Calculations on a (02-21) slab of Ni<sub>3</sub>PdO<sub>8</sub> (R-3m, rhombohedral) (non-spin-polarized) with r²SCAN yield an ionisation energy of 6.81 eV.
With r2SCAN+rVV10, we obtain for the (010) surface of NbSeBr3 (P2/c) an ionisation energy of 5.68 eV.
With r2SCAN+U, we obtain for a (111) slab of Ba<sub>2</sub>NiTeO<sub>6</sub> (Fm-3m, cubic) an ionisation energy of 4.83 eV.
Calculations on a (001) slab of Cs<sub>2</sub>HgZn<sub>2</sub>SiTe<sub>6</sub> (C2/c, monoclinic) with r2SCAN+rVV10 yield an ionisation energy of 4.09 eV.
With r2SCAN+rVV10, we obtain for a (100) slab of AgAl(AsO<sub>4</sub>)F (Pnna, orthorhombic) an ionisation energy of 6.63 eV.
Calculations on a (100) slab of Al<sub>2</sub>SiAs<sub>2</sub>Se<sub>2</sub> (P-42m, tetragonal) with r2SCAN+rVV10 yield an ionisation energy of 5.48 eV.
Calculations on a (0001) slab of CdI2-type SiS<sub>2</sub> (P-3m1, trigonal) with r2SCAN+rVV10 yield an ionisation energy of 6.76 eV.
With r²SCAN, we obtain for a (111) slab of PbGa<sub>4</sub>S<sub>4</sub> (Pa-3, cubic) an ionisation energy of 5.99 eV.